Calculated properties

Calculations on Mn<sub>3</sub>Sn (space group Fm-3m) with vdW-DF-cx (remark: not the ground state) yield a net magnetization of 2.4 μ_B/atom.
Calculations on CaRhNiSi<sub>2</sub> (space group I-4m2) (ε_[110] = +2.4%, uniaxial) with DFT-HSE06 yield a minimum optical phonon frequency ω<sub>min</sub> at the Γ point (imaginary modes negative) of 172.4 1/cm.
Calculations on CaScCu<sub>2</sub>Ge<sub>2</sub> (space group P-3m1) with HSE12 yield a bulk modulus of 74 GPa.
Calculations on LuInSe<sub>2</sub> (space group R-3m) with DFT-PBEsol (remark: doubtful) yield an average high-frequency dielectric constant of 10.27, an isotropic average of the lattice thermal conductivity tensor at 300 K of 1.278 W/mK, a κ<sub>L</sub> (⊥ c, 300 K) of 1.421 W/mK, a c-axis lattice thermal conductivity at 300 K of 0.993 W/mK, a direction-averaged lattice contribution to the thermal conductivity at 300 K with every element isotopically pure of 1.292 W/mK and an orientationally averaged refractive index in the long-wavelength limit of 3.205.
With DFT-PBEsol, we obtain for Cs<sub>2</sub>Rb<sub>2</sub>I<sub>3</sub>Br (space group Cm) a formation energy of -1.7 eV/atom.
Calculations on Na<sub>2</sub>TiCrTe<sub>4</sub> (space group P2/m) with TM yield a spin polarisation of the electronic states near the Fermi level of 98.61 % and a largest local magnetic moment (spin contribution) of 3.196 Bohr magnetons.
With HSE03+SOC, we obtain for Sc3SbBi2 (space group P-3m1) an electronic density of states near the Fermi level (within about 0.2 eV) of 0.159 states/eV per atom.
Calculations on FrInO2 (space group I-42d) (+1% uniaxial strain along [100]) with DFT-PBEsol yield a static ε<sub>r</sub> of 14.
Calculations on Fe<sub>3</sub>GaPb<sub>2</sub> (space group P6/mmm) with DFT-HSE06 yield a calculated band gap E<sub>g</sub> of 0.0 eV.
With DFT-PBEsol, we obtain for Ag<sub>4</sub>CuAu<sub>3</sub>Bi<sub>4</sub> (space group I-42m) a formation energy of 0.0 eV/atom.
In the lab, AlLa (Cmcm) shows a density of 5.145 g/cm³ (X-ray density). Calculations on AlLa (space group Pm-3m) with DFT-PBEsol yield a D<sub>calc</sub> of 5.215 g/cm3, an average nearest-neighbour interatomic distance of 3.249 Å, a lattice parameter a of 3.752 Å and a mean distance d<sub>avg</sub> of the 8 nearest atoms from the Al site of 3.249 Å.
Calculations on MgS<sub>2</sub> (space group Pnnm) with r²SCAN+D3(BJ)-ATM yield a V/N of 19 Å³ per atom.
With DFT-HSE06, we obtain for In<sub>2</sub>BP<sub>3</sub> (space group I-4m2) (ε_[001] = -1.5%, uniaxial) a calculated band gap E<sub>g</sub> of 1.0 eV.
With SOGGA, we obtain for HfGeS2 (space group R-3m) a V/N of 21 Å³ per atom.
Calculations on Mo<sub>2</sub>RhCu (space group P4/mmm) with PET-OMAD-S (machine-learned potential) yield a polycrystalline shear modulus in the Voigt-Reuss-Hill approximation of 83.76 GPa, a VRH Young's modulus of 225.0 GPa, a C<sub>11</sub> of 283.9 GPa, a C<sub>12</sub> of 218.1 GPa, a C<sub>13</sub> of 205.1 GPa and a C<sub>33</sub> of 328.2 GPa.
Calculations on Ga5N2As3 (space group R3m) (at 9 GPa) with DFT-r2SCAN yield a minimum optical phonon frequency ω<sub>min</sub> at the Γ point (imaginary modes negative) of 43.37 1/cm.
With DFT-HSE06, we obtain for WMoRhPt (space group Pmmm) an isotropic aggregate V<sub>S</sub> of 3.327 km s⁻¹ and a Debye temperature Θ<sub>D</sub> from the average sound velocity of 450.0 K.
Calculations on ZnIn<sub>2</sub>GeN<sub>4</sub> (space group I-42m) with DFT-HSE06 yield a formation energy of 0.0 eV/atom.
Calculations on NbSnS2Se2 (space group P-3m1) (-2.4% biaxial strain in the (0001) plane) with DFT-r2SCAN yield an electronic density of states near the Fermi level (within about 0.2 eV) of 0.330 states/eV per atom.
With DFT-r2SCAN, we obtain for Cs3RbS2 (space group P-4m2) (at 0.5 GPa) a volumetric strain of -2.927 %.
With SOGGA, we obtain for MgGeF<sub>6</sub> (space group Fm-3m) (in the MgTiF<sub>6</sub> lattice) a static ε<sub>r</sub> of 5.
With r²SCAN+D3(BJ), we obtain for Hg<sub>2</sub>AsI<sub>2</sub> (space group P-1) (in the Hg<sub>2</sub>SbI<sub>2</sub> lattice) an average nearest-neighbour interatomic distance of 2.604 Å and a mean distance d<sub>avg</sub> of the 3 nearest atoms from the As site of 2.513 Å.
Calculations on InGa<sub>5</sub>AlSb<sub>7</sub> (space group R3m) with DFT-PBEsol yield a polycrystalline shear modulus in the Voigt-Reuss-Hill approximation of 27.59 GPa, a VRH Young's modulus of 69.85 GPa, a C<sub>11</sub> of 89.98 GPa, a C<sub>12</sub> of 31.63 GPa, a C<sub>13</sub> of 26.80 GPa and a C<sub>33</sub> of 97.37 GPa.
With DFT-HSE06, we obtain for Tl2SBr2Cl4 (space group I4/mmm) (remark: doubtful: the cell and its end members may not have kept one structure) an energy relative to the composition-weighted average of Tl<sub>2</sub>SCl<sub>6</sub> and Tl<sub>2</sub>SBr<sub>6</sub> in their Fm-3m forms of 1.116 meV/atom.